crystal  symmetry  theory  result
S7Sb2Zr2  Imm2  r2SCAN+rVV10  nearest-neighbour Sb–S distance 2.49 Å; nearest-neighbour Zr–S distance 2.50 Å
CsCuKSb  Cmcm  r2SCAN+rVV10  nearest-neighbour Cu–Sb distance 2.48 Å; nearest-neighbour K–Sb distance 3.49 Å; nearest-neighbour Cs–Cu distance 3.62 Å
MnNiPd14  P4/mmm  r2SCAN  mean Bader basin volume V_Bader of Mn 10.5 Å^3; mean Bader basin volume V_Bader of Ni 11.2 Å^3; mean Bader basin volume V_Bader of Pd 15.2 Å^3
Sc6MnZn5  Immm  r2SCAN  number of electrons in occupied 3d states per Sc atom 2.1; centre of gravity of the occupied Sc 3d states with respect to the Fermi energy -1.52 eV; number of electrons in occupied 3d states per Mn atom 5.5; centre of gravity of the occupied Mn 3d states with respect to the Fermi energy -3.46 eV; number of electrons in occupied 3d states per Zn atom 9.9; centre of gravity of the occupied Zn 3d states with respect to the Fermi energy -7.21 eV
Sn2Sr3  P43212  r2SCAN  heat of formation -0.74 eV atom⁻¹
F8Na3Rb3Zn  R-3m  r2SCAN  energy above the hull (EAH) 77 meV per atom; E_coh per atom 3.75 eV atom⁻¹; density ρ 3.56 g cm⁻³
C6H14N2O2Si  P-1  r2SCAN with spin–orbit coupling  SOC-induced valence-band spin splitting 0.00 meV; valence-band spin-splitting strength αv 0.00 eV Å; conduction-band spin splitting 0.00 meV; spin-splitting coefficient α for conduction electrons 0.00 eV Å
Ni2STaTe2  P21/m  r2SCAN+rVV10  spectral reflectance R(λ) at 450 nm 42 %; spectral reflectance R(λ) at 550 nm 41 %; spectral reflectance R(λ) at 633 nm 41 %; spectral reflectance R(λ) at 650 nm 41 %
Zn4B6O13  I-43m  r2SCAN  VB1–VB2 splitting 0.00 eV
FeMg3Pt12  P4/mmm  r2SCAN  mean Bader basin volume V_Bader of Mg 4.9 Å^3; mean Bader basin volume V_Bader of Fe 9.4 Å^3; mean Bader basin volume V_Bader of Pt 18.0 Å^3
IrNiRhW  I-4m2  r2SCAN  number of electrons in occupied 5d states per W atom 4.8; centre of gravity of the occupied W 5d states with respect to the Fermi energy -3.52 eV; number of electrons in occupied 3d states per Ni atom 8.8; centre of gravity of the occupied Ni 3d states with respect to the Fermi energy -1.83 eV; number of electrons in occupied 4d states per Rh atom 8.2; centre of gravity of the occupied Rh 4d states with respect to the Fermi energy -3.28 eV
C16H20Br6N6O2Re  P-1  r2SCAN+rVV10  300 K effective density of valence-band states NV 8.4e+20 per cm³; energy separation to the next valence band of the same spin 0.00 eV; energy distance to the opposite-spin VBM 0.60 eV